compound & space group & case & method & remark & result \\
\hline
the Zr vacancy on Zr-terminated CuAl2-type Zr2Si(110) & - & ideal cut, lowest-energy termination & GGA-PBEsol & the same calculation in r2SCAN missed its lab check on pure metals' adatoms; this ideal face wouldn't be stable in equilibrium & migration energy Em for motion along [001] 2.28 eV; activation energy for diffusion along [001] (formation + migration), stoichiometric crystal at 300 °C 3.09 eV; Em⊥, migration barrier perpendicular to the [001] direction 3.09 eV; effective diffusion barrier across [001], formation energy plus migration barrier, stoichiometric crystal at 300 °C 3.91 eV \\
Ti5Si3 & P63/mcm & Ti vacancy & r²SCAN & this method missed its lab check on diffusion in compounds; uses lower magnetic states in which it wasn't relaxed & migration barrier in the basal plane 3.18 eV; sum of defect formation energy and basal-plane migration barrier, stoichiometric crystal at 300 °C 5.85 eV; migration barrier along c 1.69 eV; Ea of diffusion along [001], formation energy included, stoichiometric material at 300 °C 4.36 eV \\
diffusion of the Al self-interstitial along the Σ7 (321)[-111] symmetric tilt grain boundary in CsCl-type RuAl & - & - & GGA-PBEsol & not checked against measurements & ΔEm ([-111]) 1.01 eV \\
Al1 Li1 & Fd-3m, cubic & Li interstitial (Li_i) & GGA-PBEsol & the same calculation in r2SCAN missed its lab check on diffusion in compounds & migration barrier 0.13 eV \\
diffusion of the pair of substitutional S and a vacancy on Ni sites along the Σ3 (111)[1-10] symmetric tilt grain boundary in CsCl-type NiAl & - & - & r²SCAN & not checked against measurements; a lower path may exist & ΔEm ([1-10]) 2.06 eV; ΔEm ([11-2]) 2.06 eV; lowest-direction migration energy relative to bulk -0.82 eV; migration barrier in the easiest direction minus the bulk's, plus the segregation energy -2.60 eV \\
theta-Al2O3 & C2/m, monoclinic & O-vacancy-assisted migration of O-site F, path: the lowest for long-range travel along one line, charge +3 & HSE & the pair may not be bound; not checked against measurements & migration barrier 1.89 eV \\
CuAu-I ordered In0.5Ga0.5As & - & Ti interstitial migration, an ordered alloy, path: the lowest for long-range travel within one plane, charge +2 & r²SCAN & not checked against measurements & migration barrier 0.92 eV \\
Ca1 Si2 & R-3m, rhombohedral & substitutional Ca on the Si sublattice paired with a single Si vacancy & GGA-PBEsol & the same calculation in r2SCAN missed its lab check on diffusion in compounds; a lower path may exist; may not be converged with the cell's size & migration barrier along c 4.18 eV; Ea of diffusion along [001], formation energy included, stoichiometric material at 300 °C 7.23 eV \\
4H-SiC & - & Si-vacancy-assisted migration of Si-site Bi, path: the lowest for long-range travel within one plane, charge -2 & r²SCAN & not checked against measurements & migration barrier 3.15 eV \\
N1 Nb2 & P-31m, trigonal & vacancy-mediated W diffusion, substitutional on the Nb site, paired with V_Nb & RPBE on r²SCAN geometries & not checked against measurements; activation energies built on it missed their lab check & Em in the (001) plane 3.45 eV; upper-bound activation energy for migration in three dimensions 3.59 eV; highest saddle-point energy for solute jumps, relative to the most stable solute–vacancy pair 3.45 eV \\
Mo3 Si1 & Pm-3n, cubic & Si vacancy defect (VSi) & GGA-PBEsol & the same calculation in r2SCAN missed its lab check on diffusion in compounds & migration barrier 4.47 eV; diffusion activation energy Q, E_f + Em, stoichiometric composition at 300 °C 7.48 eV; migration energy referenced to the lowest-energy metastable state on the migration path 3.59 eV \\
diffusion of the Si vacancy along the (131) twin boundary in C54 TiSi2 & - & with a the shortest axis and c the longest & GGA-PBEsol & not checked against measurements & ΔEm ([10-1]) 0.99 eV; Em in the plane, perpendicular to [10-1] 1.27 eV; lowest-direction migration energy relative to bulk 0.51 eV; migration barrier in the easiest direction minus the bulk's, plus the segregation energy -0.75 eV \\